Computed values

compound; space group; case; functional; remark; result
WNb2CN2; Amm2; -; rMS-RPBEl; doubtful: it includes the strain energy of another functional's geometry; formation energy -0.64 eV/atom
MgTiZn6; No. 123; -; HSE06; -; calculated band gap 0.00 eV
ordered CsAuZnTe1.5Se0.5; No. 8; -; HSE06; -; calculated band gap 2.40 eV
CsKLi2ZrSe4; P2; -; r2SCAN+D3(BJ)-ATM; doubtful; mean electron effective mass 1.45 m_e
Nb10CoIr; No. 12; -; LDA (VWN); -; density of states within about 0.4 eV of the Fermi level 0.924 states/eV per atom
Zr2NbMo3; R-3m; -; LDA; -; density of states within about 0.2 eV of the Fermi level 0.653 states/eV per atom
Pb4GeTe5; I4/mmm; -; DSH; -; calculated smallest direct gap 0.927 eV
NaGaAs; No. 12; at 6 GPa; PBEsol; -; lowest optical phonon at the zone centre (negative if imaginary) 77.91 cm⁻¹
YRhTe; F-43m; -1.6% biaxial strain in the (111) plane; TM; -; "energy relative to the unstrained cell 6.738 meV/atom; mean in-plane stress, positive in tension -3.000 GPa"
YNiAs; P63mc; on the lattice of YPdAs; HSE06; doubtful; density of states within about 0.2 eV of the Fermi level 0.282 states/eV per atom
LiAg2Al3Te6; P31m; -; PET-OMAD-S (machine-learned potential); -; bulk modulus 48 GPa
Y3Sb2S; No. 164; -; MACE-MPA-0 (machine-learned potential); -; "elastic constant C44 55.56 GPa; Poisson's ratio (Hill average) 0.254; longitudinal speed of sound in a polycrystal 4.516 km/s; transverse speed of sound in a polycrystal 2.593 km/s; elastic Debye temperature 286.0 K"